{"formula": "AlB2-type MgB2(11-20) slab", "sg": "P6/mmm", "case": "7.7 Å film", "xc": "r2SCAN", "WF [eV]": 4.47}
{"formula": "NiTe", "case": "(11-20) film, about 8 Å thick, with S for the outermost Te", "xc": "PBEsol", "WF [eV]": 5.18}
{"formula": "cubic LuH2(111) slab", "case": "11.6 Å film", "xc": "PBE+D3", "WF [eV]": 3.05}
{"formula": "Ni-Cu-Al compound NiCuAl2", "sg": "P4/mmm", "case": "(110) slab, 8.2 Å film", "xc": "PBEsol", "WF [eV]": 4.54}
{"formula": "TiNbSi4", "sg": "Amm2", "case": "(010) surface, 7.0 Å film", "xc": "PBE", "WF [eV]": 4.67}
{"formula": "CoB", "sg": "Pnma", "case": "(001) surface, 3.9 Å film", "xc": "PBE", "WF [eV]": 5.23}
{"formula": "Cr-Al compound Cr2Al", "case": "(110) slab, about 8 Å thick", "xc": "LDA", "WF [eV]": 4.94}
{"formula": "Zr4CAs4", "sg": "I4/mmm", "case": "(100) surface, 7.0 Å film", "xc": "PBEsol", "WF [eV]": 4.21}
{"formula": "ZrSnSSe3", "sg": "Cm", "case": "2D slab, 2 layers", "xc": "LDA", "remark": "doubtful", "WF [eV]": 6.04}
{"formula": "hcp Os(10-10) slab", "case": "14.2 Å film", "xc": "PBEsol+SOC", "WF [eV]": 5.23, "experimental value": "work function 5.34 eV (single crystal, (10-10) face)"}
{"formula": "Lu-Pt-Ni-Bi compound Lu3Pt2NiBi3", "sg": "Imm2", "case": "(010) slab, 20.6 Å film", "xc": "PBEsol", "WF [eV]": 3.76}
{"formula": "Zr2Ti2VN5 (zirconium titanium vanadium nitride)", "sg": "Imm2", "case": "(010) slab, 6.5 Å film", "xc": "LDA", "WF [eV]": 3.22}
{"formula": "TiMoSi4 (titanium molybdenum silicide)", "sg": "F222", "case": "(110) slab, 6.1 Å film", "xc": "PBE", "WF [eV]": 4.25}
{"formula": "TiGeSi(010) slab", "sg": "C2/c", "case": "8.3 Å film", "xc": "PBEsol", "WF [eV]": 4.52}
{"formula": "GaAl", "sg": "C2/m", "case": "(100) surface, 9.5 Å film", "xc": "LDA", "WF [eV]": 4.27}
{"formula": "FeNiB2", "sg": "Amm2", "case": "(010) surface, 5.7 Å film", "xc": "PBEsol", "WF [eV]": 4.81}
{"formula": "ZrTi2N3", "sg": "Immm", "case": "(010) surface, 6.5 Å film", "xc": "PBEsol", "WF [eV]": 2.73}
{"formula": "SbGaSe2Te", "sg": "R3m", "case": "2D slab, 2 layers", "xc": "revPBE+D3(BJ)", "remark": "doubtful", "WF [eV]": 4.05}
{"formula": "Ni2Ge3 (nickel germanide)", "sg": "P-3m1", "case": "(10-10) slab, 3.5 Å film", "xc": "WC", "WF [eV]": 4.56}
{"formula": "TaN (tantalum nitride)", "sg": "P-62m", "case": "(10-10) slab, 7.4 Å film", "xc": "LDA", "WF [eV]": 4.55, "experimental value": "TaN (phase not stated): work function 4.3 eV (film, approximate, gate metal)"}
{"formula": "In-Bi compound InBi", "sg": "P4/nmm", "case": "(100) slab, 9.8 Å film", "xc": "PBE", "WF [eV]": 3.96}
{"formula": "TaMoS4", "sg": "Pmmn", "case": "sheet, 2 layers", "xc": "PBE+D3(BJ)", "WF [eV]": 5.94}
{"formula": "rhombohedral Bi(0001) slab", "sg": "R-3m", "case": "7.8 Å film", "xc": "PBEsol", "WF [eV]": 4.21, "experimental value": "Bi (R-3m): work function 4.22 eV (relatively uncertain, photoemission)"}
{"formula": "L11 PtCu(11-20) slab", "case": "5.5 Å film", "xc": "PBE", "WF [eV]": 5.08}